Calculated properties

At the DD-PBE0 on HSE06 geometries level, the complex formed by the copper interstitial and a gallium substitutional on aluminum (Cu(i)–Ga(Al)) in α-aluminum(III) oxide (space group R-3c, no. 167) (charge 0, spin 1/2, about C3 symmetry, nucleus: Al with 6 O at 1.84 to 1.99 Å, 3.35 Å from the atom with the most spin, mean of 3 alike) (remark: this charge is never the stable one; the sign means little, as η is near 1) shows a quadrupole coupling eQVzz/h of ²⁷Al of -2.61 MHz.

According to ωB97M-V//r2SCAN+rVV10, HfCp(NMe2)3 adsorbed on bare β-Si3N4(0001) (molecular adsorption, coverage 0.67 nm⁻²) (remark: not checked against measurements; partly dissociated, with a bond stretched by over 18%; the surface is metastable, as it has a lower form; at best metastable, as a reacted form is lower in r2SCAN+rVV10) has an adsorption energy (negative if bound) of -6.46 eV.

At the r²SCAN level, a nitrogen substitutional on oxygen (NO) in o-hafnium(IV) oxide (space group Pca21, no. 29) (O site, CN = 3 (Hf), d_avg = 2.10 Å, M = 1 μB (q = +2), 0 μB (q = +1), metastable at q = +1) (remark: such barriers missed their lab check, and real ones can be far lower) shows a classical capture barrier from the configuration-coordinate curves (electron capture at charge +2) of 1.60 eV, a Marcus capture barrier (electron capture at charge +2) of 1.32 eV and a Marcus capture barrier (hole capture at charge +1) of 0.00 eV.

At the PBEsol on HSE06 geometries level, F on O's site next to Mg on Zr's site in monoclinic ZrO2 (space group P21/c) (charge 0, spin 1/2, on the O site with 3 Zr at a mean 2.09 Å, about C1 symmetry) (remark: this charge is never the stable one) shows a net spin on all the F atoms of 0.00 electrons, a net spin on all the Mg atoms of 0.00 electrons, a net spin on all the O atoms of 1.04 electrons and a net spin on all the Zr atoms of -0.04 electrons.

At the r2SCAN on r2SCAN+rVV10 geometries level, 2H-stacked MoS2 (P63/mmc) in which rhenium substitutes for 4.17% of the molybdenum atoms (impurity density 7.7×10²⁰ cm⁻³) (bulk layered material, ordered neutral dopants, lattice constants fixed at pristine r2SCAN+rVV10 values, SOC neglected) (remark: the same calculation in HSE06 missed its lab check; the sampled k-points may miss some valleys) shows an optical effective mass (undoped host with as many electrons in jellium) of 0.708 m_e and a unscreened plasma energy (undoped host with as many electrons in jellium) of 1.22 eV.

According to optB88-vdW//rev-vdW-DF2, the decomposition of SiH4* to SiH3* + H* over silicon-terminated tetragonal WSi2(112) with preadsorbed fluorine (16.9 atoms/nm²) (simulation cell of 1.24 nm² in the surface plane) (remark: the same calculation in rev-vdW-DF2 missed its lab check on clean surfaces' barriers; the layer has a lower arrangement that the search missed; the surface itself rearranges; the layer rearranges into a higher form than its reference, and a lower one may exist; may include a further rebuilding of the surface) has an energy of the transition state relative to the gas-phase reactant of 1.50 eV and an energy of the transition state less that on the clean surface, both relative to the gas of 1.23 eV.

According to HSE06-D3(BJ)//r2SCAN+rVV10, the etch step (*Ge)GeF3 + *Ge-F → *Ge + *Ge + GeF4(g) (GeF4 leaving, with a neighbour's F; once the site has reacted with 2 F2) on Ge(110), with one F on each top Ge atom (1.36 nm² cell) (remark: not checked against measurements; the atom is taken from another neighbour than the equation's) has a reaction energy (to the separated products, at the best site found) of 0.09 eV.

According to ωB97M-V//r2SCAN+rVV10, the ligand transfer F* + SiH2Cl2 → Cl* + SiH2FCl, which hands Cl to a top Zn atom (originally bonded to 4 F and 1 O) on fluorinated (10-10) facet of wurtzite-phase ZnO carrying 11.9 F per square nanometre (lateral cell area of 1.34 nm²) (remark: not checked against measurements; the surface is metastable, as it has a lower form) has an adsorption energy before reaction (negative if bound) of -0.54 eV, a reaction energy (from the separated reactants to the separated products) of -0.98 eV, a reaction energy (from the separated reactants to the adsorbed products, before desorption) of -1.58 eV and a desorption energy of the gaseous product of 0.61 eV.

According to TASK, a Ga-site vacancy close to the HfO2/GaN(0001) interface (3.5 Å into GaN from interface 1, Ga-polarity (0001) face of GaN touching HfO2, 4 bonds to N) (remark: one site in one model; the defect moves or rebonds away from this site; includes a wider rearrangement of the stack; not converged with the cell's size; an unsure charge correction; the same calculation in HSE06 missed its lab check) has an effective correlation energy U (charge +3) of 1.02 eV.

At the HSE06 on r2SCAN geometries level, an O atom (bonded to 2 Ga and 1 Zn; 3.62 Å from the defect) at an O vacancy (charge 0; the missing O was bonded to 1 Ga and 3 Zn; nearest metals Ga at 1.4 Å, Zn at 2.0 Å, Zn at 2.4 Å, Zn at 2.5 Å and Ga at 3.4 Å) in amorphous gallium zinc oxide with an atomic Ga:Zn ratio of 1:2 (remark: such values missed their lab check; a learned potential made the glass; includes a lasting rearrangement of the glass) shows a quadrupole coupling C_Q of ¹⁷O of 5.23 MHz.

At the HSE level, interstitial O near the a-HfO2/a-InGa3Zn2O8 interface (0.1 Å deep in a-HfO2 from interface 2, 1 In + 2 O bonded in charge state +2, 2 Ga + 1 In + 1 Zn bonded in charge state -2) (remark: one site in one model; the defect moves or rebonds away from this site; its depth differs with its charge; this method missed its lab check; includes rebonding) shows a vertical level above valence band of amorphous InGa3Zn2O8 (charge +1 to 0) of 3.12 eV, a relaxation energy after the vertical transition (charge +1 to 0) of 2.02 eV and a mass-weighted displacement ΔQ between the charge states (+1/0) of 22.0 amu^½ Å.

According to G0W0@ωB97X-D3(BJ)//ωB97X-D3(BJ), gaseous CHCl2I (name: dichloroiodomethane) has a binding energy of occupied level 7 (counted from the highest, with levels of like energy grouped) of 16.7 eV.

According to RPBE on r2SCAN geometries, a gallium substitutional on nitrogen (GaN) in tetragonal tantalum nitride Ta4N5 (space group I4/m, no. 87) (energetically preferred site among the inequivalent ones) (remark: not checked against measurements) has a solution energy (against bulk Ga and N2) of 4.36 eV.

At the LDA level, In/Nb-substituted SrZrO3 in the perovskite structure (1 Zr-site In and 1 Zr-site Nb per 8 f.u.) (lowest in energy of the arrangements tried, relaxed to σij = 0, P-1 space group) (remark: not checked against measurements) shows a computed band gap of 2.79 eV.

At the HSE06 on r2SCAN geometries level, an O atom (bonded to 3 In; 3.03 Å from the defect) at an O vacancy holding one H (charge +1; as H on metal; the missing O was bonded to 4 In; nearest metals In at 2.0 Å, In at 2.2 Å, In at 2.3 Å, In at 2.6 Å and In at 3.6 Å) in amorphous indium gallium oxide with an atomic In:Ga ratio of 2:1 (remark: such values missed their lab check; a learned potential made the glass) shows a quadrupole coupling C_Q of ¹⁷O of 5.73 MHz.

At the r2SCAN+rVV10 on rescaled rev-vdW-DF2 geometries level, atomic oxygen on the stepped (211) surface of iridium (1.4 oxygen atoms per square nanometre, energetically most favourable site) (remark: the same calculation in rev-vdW-DF2 missed its lab check on pure metals) shows an adsorption energy (O taken from gaseous H2O minus H2, negative if exothermic) of -0.23 eV.

At the binary-encounter-Bethe (BEB) theory on G0W0 levels//ωB97X-D3(BJ) level, gaseous InMe2(SiCl3) (name: dimethyl(trichlorosilyl)indium) (remark: not checked against measurements) shows a total electron-impact ionization cross section at 70 eV of 24.3 Å², a total electron-impact ionization cross section at 100 eV of 23.2 Å², a total electron-impact ionization cross section at 200 eV of 18.1 Å², a total electron-impact ionization cross section at 500 eV of 10.5 Å² and a total electron-impact ionization cross section at 1000 eV of 6.38 Å².

According to r2SCAN+rVV10, the removal of one surface atom as SiI(g) on initially bare 4H-SiC(11-20) slab + 1.9 I nm⁻² (lateral cell area of 1.07 nm²) (remark: not checked against measurements; an upper bound) has a removal energy (at the easiest site found, with any ligands taken from the surface) of 8.97 eV.

At the HSE level, a tantalum substitutional on gallium (TaGa) in zinc blende gallium monophosphide (charge 0, spin 1, about Td symmetry, nucleus: Ga with 4 P at 2.35 to 2.37 Å, 3.89 Å from the atom with the most spin, mean of 12 alike) (remark: the isotropic part lacks core polarization) shows an isotropic ⁶⁹Ga hyperfine coupling a of 83.4 MHz and an axial ⁶⁹Ga hyperfine coupling b (A∥ = a + 2b) of 2.84 MHz.

According to DLPNO-CCSD(T)/CBS//B3LYP-D4 plus ωB97M-V/SMD solvation, the aqueous cleavage of the Si-H bond of SiH2(GeH3)-H (a cluster model of SiGe) by acid hydrolysis with H3O⁺ (3 further explicit waters, etchant at 1 mol/L, direct path with no adduct) (remark: this method missed its lab check; probably too high, as the hydronium must stay beside the bond) has a Gibbs energy barrier at 25 °C (largest rise from the reactants or any minimum reached first) of 141.7 kJ/mol and a log10 of the Eyring rate per bond in s⁻¹ (25 °C, 1 mol/L of etchant) of -12.0.

At the HSE06-D3(BJ)//r2SCAN+rVV10 level, the etch reaction 1/2 Cr2O3(s) + 3 HCOOH(g) → Cr(HCOO)3(g) + 1.5 H2O(g) of crystalline Cr2O3 (space group R-3c) (remark: only r2SCAN+rVV10 has a lab check's verdict; the last uptake includes an O atom's return to its site) shows an overall reaction energy per atom removed of 0.86 eV.

According to rev-vdW-DF2, inward diffusion of O at the Al-terminated γ-TiAl(110) surface (indices of the four-atom cell, the most weakly bound atom of an adsorbed layer of 10.2 O atoms/nm² (7 per cell), with the others left on the surface, from its most stable site on the surface to that up to 2.15 Å deep) (remark: not checked against measurements; the saddle leads to a state with another adatom moved) has an overall barrier (without zero-point energy) of 0.92 eV, a zero-point correction to the barrier of -0.03 eV and a rate prefactor (300 °C) of 8e+12 s⁻¹.

According to rev-vdW-DF2, H adatom on Al/Rh-terminated RhAl(110) pre-dosed with CH3 at 7.9 nm⁻² (simulation cell of 1.01 nm² in the surface plane) has a net Bader charge on the adsorbate of -0.36 e, a work function change on adsorption of -0.15 eV and a highest harmonic wavenumber of the adsorbate of 1226 cm-1.

At the r2SCAN with half a core hole level, an O atom (of a hydroxyl; neighbours Zn at 2.05 Å (which has 5 O), In at 2.22 Å (6 O), In at 2.25 Å (6 O); H at 0.967 Å; 0.97 Å from the defect) at interstitial H (charge +1; as a hydroxyl; nearest metals Zn at 2.6 Å, In at 2.7 Å, In at 2.8 Å, Ga at 3.2 Å and Ga at 3.2 Å) in amorphous InGaZnO4 of low density (5.53 g/cm³) (1 eV broadening, energy scale calibrated to ZnO's measured peak) (remark: not checked against measurements; a learned potential made the glass; includes a lasting rearrangement of the glass) shows a peak cross-section of the O K-edge absorption (1st of 3 peaks) of 0.95 Mb, a peak cross-section of the O K-edge absorption (2nd of 3 peaks) of 1.24 Mb and a peak cross-section of the O K-edge absorption (3rd of 3 peaks) of 0.52 Mb.